DFT results

Hf3Co [No. 121] | r²SCAN | formation energy per atom: -0.10 eV atom⁻¹
half-Heusler LiInSn [F-43m] | r²SCAN+rVV10 | formation energy per atom: -0.29 eV atom⁻¹
MgRh6As4 [No. 187] | r²SCAN | formation energy per atom: -0.46 eV atom⁻¹
calcium metaborate [No. 40] | r²SCAN | formation energy per atom: -2.89 eV atom⁻¹ [experiment: CaB2O4 (Pbcn): formation enthalpy = -2031 kJ/mol (298 K)]
Hf2Ni2Bi [Cmmm] | r²SCAN | formation energy per atom: -0.41 eV atom⁻¹
Ba3CuO5 [No. 140] | r²SCAN | formation energy per atom: -2.08 eV atom⁻¹
K3LiBe7F18 [P-1] | r²SCAN | formation energy per atom: -3.38 eV atom⁻¹
RaOs2O6 [No. 2] | r²SCAN | formation energy per atom: -1.66 eV atom⁻¹
Bi2Al2V2O9 [No. 55] | r²SCAN | formation energy per atom: -2.43 eV atom⁻¹
Ta4NbSi2B [No. 9] | GGA-PBE | formation energy per atom: -0.66 eV atom⁻¹
distrontium nitride [No. 166] | rev-vdW-DF2 | formation energy per atom: -0.68 eV atom⁻¹
molybdic anhydride [No. 1] | r²SCAN+rVV10 | formation energy per atom: -2.06 eV atom⁻¹ [experiment: MoO3 (orthorhombic, Pnma): formation enthalpy = -745 kJ/mol (298 K)]
Li2PO2N [No. 36] | HSE06 | formation energy per atom: -1.98 eV atom⁻¹
Gd2Ir11B7 [No. 6] | r²SCAN | formation energy per atom: -0.49 eV atom⁻¹
Ca2Ir3Al [P63/mmc] | r²SCAN | formation energy per atom: -0.65 eV atom⁻¹
Be2P3O6F7 [No. 24] | r²SCAN+rVV10 | formation energy per atom: -2.81 eV atom⁻¹
KTcO(PO4) [No. 15] | r²SCAN | formation energy per atom: -2.08 eV atom⁻¹
NaAgIn2Se4 [No. 82] | r²SCAN+rVV10 | formation energy per atom: -0.72 eV atom⁻¹
CaFeO2Cl [Cmcm] | r²SCAN+U | formation energy per atom: -2.22 eV atom⁻¹
CsNaCrN2 [No. 12] | r²SCAN | formation energy per atom: -0.45 eV atom⁻¹
CsTlF3 [C2/m] | r²SCAN+rVV10 | formation energy per atom: -2.48 eV atom⁻¹
CoPd2Se4 [No. 12] | r²SCAN | formation energy per atom: -0.27 eV atom⁻¹
Li2WS4 [No. 121] | r²SCAN | formation energy per atom: -0.96 eV atom⁻¹
Hf3Zr2Sn3B [No. 193] | r²SCAN | formation energy per atom: -0.65 eV atom⁻¹
EuSi3 [I-4m2] | r²SCAN | formation energy per atom: -0.19 eV atom⁻¹
Nb6GaSn [No. 200] | r²SCAN | formation energy per atom: -0.21 eV atom⁻¹
Tm5CuSi2 [No. 63] | r²SCAN | formation energy per atom: -0.56 eV atom⁻¹
Pt3BrCl5 [No. 4] | r²SCAN+rVV10 | formation energy per atom: -0.50 eV atom⁻¹
BaMnAgSb2 [I-4m2] | GGA-PBE | formation energy per atom: -0.40 eV atom⁻¹
calcium dioxide [No. 142] | r²SCAN | formation energy per atom: -2.10 eV atom⁻¹ [experiment: CaO2 (I4/mmm): formation enthalpy = -659.4 kJ/mol, or -2.278 eV/atom (298 K)]
Au3Al4 [No. 220] | GGA-PBE | formation energy per atom: -0.31 eV atom⁻¹
RuV2O6 [P21/c] | r²SCAN | formation energy per atom: -2.16 eV atom⁻¹